We ran r2SCANh on monoclinic Cd₂Mg₅Hg₃S₈TeSe (Pm, No. 6) (remark: doubtful: it includes the strain energy of another functional's geometry) and found that its E_mix (ref. Cd₂Hg₈S₈TeSe and Cd₂Mg₈S₈TeSe, both Pm) is 7.141 meV/atom.